Simulation summary

Calculations on Ti₄GaSn (space group P-6m2, #187) (-1.5% equibiaxial strain in (11-20)) with DFT-PBEsol (remark: without LO-TO splitting) yield a top optical phonon of 332 cm⁻¹.
Calculations on AlB₂As₃ (space group Cm, #8) with DFT-PBEsol (remark: doubtful: it relaxed to a cell whose proportions differ from the given one's by over 8%) yield a volume of 16.4 Å³ per atom.
Calculations on Bi₂N (space group R-3m, #166) with vdW-DF-cx yield a density of states within about 0.2 eV of the Fermi level of 0.525 states/eV per atom.
Calculations on Y₆Al₂N (space group Fm-3m, #225) with DFT-r2SCAN yield a volume of 24.6 Å³ per atom.
Calculations on BiIn₃S₂Te₄ (space group R3m, #160) with DFT (LDA) (remark: doubtful: it includes the strain energy of another functional's geometry) yield an energy of formation of -0.28 eV per atom.
With GW (G₀W₀@r2SCAN), we obtain for SnPb₃F₄Br₄ (space group Cm, #8) a calculated band gap of 3.73 eV.
With DFT-PBEsol, we obtain for seifertite (SiO₂) (space group Pbcn, #60) a highest zone-centre vibration of the computed cell of 901.8 cm⁻¹.
With DFT-r2SCAN, we obtain for ZrRhAl₂ (space group Cmcm, #63) a density of states within about 0.2 eV of the Fermi level of 0.541 states/eV per atom.
With DFT (LDA), we obtain for KBrF2 (space group P63/mmc) (remark: without LO-TO splitting) a top optical phonon of 532 cm⁻¹.
With DFT-PBEsol, we obtain for ScGaAl (space group P4/nmm, #129) a resistivity times mean free path, ρλ (along c) of 18.82 10⁻¹⁶ Ω m², a Poisson's ratio (Hill average) of 0.255, a longitudinal speed of sound in a polycrystal of 6.001 km/s, a transverse speed of sound in a polycrystal of 3.440 km/s and an elastic Debye temperature of 434.6 K.
With DFT-PBEsol, we obtain for InGaB2N4 (space group Amm2) a volume of 9.2 Å³ per atom.
With DFT-HSE06, we obtain for CdZn₅S₄Te₂ (space group P3m1, #156) a volume of 23.8 Å³ per atom.